First-principles data

With vdW-DF-cx, we obtain for hexagonal TlIn2RbSe4 (space group P-6m2) ((10-10) plane strained biaxially by +2%, remaining dimensions unchanged) a calculated E_g (direct) of 0.907 eV.

Calculations on AlSb (space group F-43m) (+1% biaxial strain in the (111) plane) with HSEsol yield a calculated E_g (direct) of 1.913 eV. Experiment gives unstrained AlSb (F-43m) a smallest direct gap of 2.3 eV (300 K).

With r2SCAN+D3(BJ), we obtain for CdI2-type SiS2 (space group P-3m1) (+1% uniaxial strain along [11-20]) a calculated E_g (direct) of 2.313 eV.

With r2SCANh, we obtain for rhombohedral Zn3CdMgS5 (space group R3m) (uniaxial strain ε = -2% along [1-100]) a calculated E_g (direct) of 2.845 eV.

With hybrid DFT (HSE06), we obtain for trigonal Cu3NaO2 (space group P-3m1) a calculated E_g (direct) of 2.600 eV.

With r2SCANh+SOC, we obtain for tetragonal CaRbCsCl4 (space group I4mm) ((001) plane strained biaxially by +2.4%, remaining dimensions unchanged) a calculated E_g (direct) of 6.295 eV.

With HSE06+D3(BJ), we obtain for HfSSe (space group Pmn21) a calculated E_g (direct) of 1.584 eV.

Calculations on Ra2SrBr6 (space group P-62m) with PBE0 yield a calculated E_g (direct) of 5.461 eV.